According to r²SCAN+rVV10, (La, Ga) co-substituted perovskite SrTiO₃ (2 La on Sr sites and 2 Ga on Ti sites per 8 formula units) (one SQS supercell, lattice and ions fully relaxed) (remark: not checked against measurements) has an energy relative to 0.75 perovskite SrTiO3 + 0.25 perovskite LaGaO3 of 7.9 meV per formula unit.